Computed values

zirconium disilicide (ZrSi2) (Cmcm, no. 63), C49, cell axes c < a < b, [100] tensile loading with transverse stresses relaxed to zero
functional: r2SCAN
distance between the Si-Si neighbours that the load stretches most (at 0% tensile strain): 2.600 Å
distance between the Si-Si neighbours that the load stretches most (at 1% tensile strain): 2.610 Å
distance between the Si-Si neighbours that the load stretches most (at 2.5% tensile strain): 2.626 Å
distance between the Si-Si neighbours that the load stretches most (at 5% tensile strain): 2.653 Å
distance between the Si-Si neighbours that the load stretches most (at 7.5% tensile strain): 2.679 Å

elemental silicon (Si) (P63/mmc, no. 194), hexagonal-diamond structure, in tension along [2-1-10], other stresses relaxed
functional: r2SCAN
distance between the Si-Si neighbours that the load stretches most (at 25.6% tensile strain): 2.602 Å
distance between the Si-Si neighbours that the load stretches most (at 26.2% tensile strain): 2.599 Å

vanadium disilicide (VSi2) (P6222, no. 180), C40 structure, uniaxial tension along [2-1-10], all other stress components relaxed
functional: r2SCAN
remark: run without spin, though a magnetic state lies lower at the highest stress
distance between the Si-Si neighbours that the load stretches most (at 0% tensile strain): 2.649 Å
distance between the Si-Si neighbours that the load stretches most (at 1% tensile strain): 2.671 Å
distance between the Si-Si neighbours that the load stretches most (at 2.5% tensile strain): 2.704 Å
distance between the Si-Si neighbours that the load stretches most (at 5% tensile strain): 2.764 Å
distance between the Si-Si neighbours that the load stretches most (at 7.5% tensile strain): 2.824 Å
distance between the Si-Si neighbours that the load stretches most (at 10% tensile strain): 2.889 Å

TaSi2 (P6222), C40 structure, in tension along [0001], other stresses relaxed
functional: r2SCAN
distance between the Si-Si neighbours that the load stretches most (at 0% tensile strain): 2.547 Å
distance between the Si-Si neighbours that the load stretches most (at 1% tensile strain): 2.566 Å
distance between the Si-Si neighbours that the load stretches most (at 2.5% tensile strain): 2.595 Å
distance between the Si-Si neighbours that the load stretches most (at 5% tensile strain): 2.643 Å
distance between the Si-Si neighbours that the load stretches most (at 7.5% tensile strain): 2.690 Å
distance between the Si-Si neighbours that the load stretches most (at 10% tensile strain): 2.738 Å

PdSi (Pnma), MnP-type structure, axes b < a < c, in tension along [010], other stresses relaxed
functional: r2SCAN
remark: past the first instability in r2SCAN
distance between the Si-Si neighbours that the load stretches most (at 15% tensile strain): 2.978 Å
distance between the Si-Si neighbours that the load stretches most (at 17.5% tensile strain): 3.012 Å
distance between the Si-Si neighbours that the load stretches most (at 20% tensile strain): 3.043 Å
distance between the Si-Si neighbours that the load stretches most (at 21.2% tensile strain): 3.052 Å
distance between the Si-Si neighbours that the load stretches most (at 22.5% tensile strain): 3.049 Å